Q: What does PBEsol give for Eu2ZnH4Br2 (C2)?
A: The f → unoccupied band transition energy within Hubbard-I is 2.5 eV.

Q: What does PBEsol give for Sm3Lu3MoTe2 (P-62m)?
A: The f → unoccupied band transition energy within Hubbard-I is 5.7 eV.

Q: What does PBEsol give for LaEuO3 (P3m1)?
A: The f → unoccupied band transition energy within Hubbard-I is 8.0 eV.

Task: estimate the PBEsol result for USbN (P4/nmm).
Answer: f → unoccupied band transition energy within Hubbard-I 3.9 eV

Task: estimate the PBEsol result for SmCuP2 (I4/mmm).
Answer: f → unoccupied band transition energy within Hubbard-I 5.6 eV

Task: estimate the PBEsol result for LaEu2Pd4As4 (Pmmm).
Answer: f → unoccupied band transition energy within Hubbard-I 0.6 eV

Q: What does PBEsol give for EuYTiO5 (P21/m)?
A: The f → unoccupied band transition energy within Hubbard-I is 8.0 eV.

Q: What does PBEsol give for YbNi2 (Fd-3m)?
A: The f → unoccupied band transition energy within Hubbard-I is 5.3 eV.

Q: What does PBEsol give for U3Sb2As3 (P2_1/m)?
A: The f → unoccupied band transition energy within Hubbard-I is 3.8 eV.

Task: estimate the PBEsol result for YbGa2 (P6_3/mmc).
Answer: f → unoccupied band transition energy within Hubbard-I 0.3 eV

Task: estimate the PBEsol result for Eu(OH)2Cl (P2_1/m).
Answer: f → unoccupied band transition energy within Hubbard-I 8.9 eV

Task: estimate the PBEsol result for ThUSb2As2 (I4/mmm).
Answer: f → unoccupied band transition energy within Hubbard-I 3.9 eV

Q: What does PBEsol give for KEuTi2O6 (Cm)?
A: The f → unoccupied band transition energy within Hubbard-I is 8.2 eV.

Task: estimate the PBEsol result for Ce2MnN3 (Immm).
Answer: f → unoccupied band transition energy within Hubbard-I 0.7 eV

Q: What does PBEsol give for UAu3Al4 (P4/mmm)?
A: The f → unoccupied band transition energy within Hubbard-I is 0.3 eV.

Q: What does PBEsol give for xenotime ytterbium phosphate?
A: The f → unoccupied band transition energy within Hubbard-I is 8.7 eV.

Task: estimate the PBEsol result for NaEuTi2O6 (P1).
Answer: f → unoccupied band transition energy within Hubbard-I 8.0 eV

Q: What does PBEsol give for Eu(OH)Br2 (P2_1/m)?
A: The f → unoccupied band transition energy within Hubbard-I is 8.7 eV.

Q: What does PBEsol give for BaEu2PtO5 (P4/mbm)?
A: The f → unoccupied band transition energy within Hubbard-I is 7.9 eV.

Task: estimate the PBEsol result for SmAu2Ge2 (P2_1/m).
Answer: f → unoccupied band transition energy within Hubbard-I 6.2 eV

Task: estimate the PBEsol result for EuAl(BO3)2 (R-3).
Answer: f → unoccupied band transition energy within Hubbard-I 8.8 eV

Q: What does PBEsol give for Sm5ZnBi3 (P63/mcm)?
A: The f → unoccupied band transition energy within Hubbard-I is 5.4 eV.

Task: estimate the PBEsol result for PuCoC2 (Amm2).
Answer: f → unoccupied band transition energy within Hubbard-I 1.2 eV

Task: estimate the PBEsol result for NaEuTiO4 (P4/nmm).
Answer: f → unoccupied band transition energy within Hubbard-I 8.3 eV

Task: estimate the PBEsol result for RbEuAs2O7 (R3).
Answer: f → unoccupied band transition energy within Hubbard-I 8.4 eV

Q: What does PBEsol give for Be4UN4 (I4/m)?
A: The f → unoccupied band transition energy within Hubbard-I is 2.7 eV.

Task: estimate the PBEsol result for EuHf(BO3)2 (R-3).
Answer: f → unoccupied band transition energy within Hubbard-I 3.4 eV

Q: What does PBEsol give for Ba2YbSbO6 (Fm-3m)?
A: The f → unoccupied band transition energy within Hubbard-I is 7.5 eV.

Q: What does PBEsol give for EuAlTeO6 (P312)?
A: The f → unoccupied band transition energy within Hubbard-I is 8.3 eV.

Task: estimate the PBEsol result for Ce5Fe2B6 (R-3m).
Answer: f → unoccupied band transition energy within Hubbard-I 1.3 eV

Task: estimate the PBEsol result for NaEu2SbO6 (R3).
Answer: f → unoccupied band transition energy within Hubbard-I 7.8 eV

Q: What does PBEsol give for SmGa2Al2 (I4/mmm)?
A: The f → unoccupied band transition energy within Hubbard-I is 5.8 eV.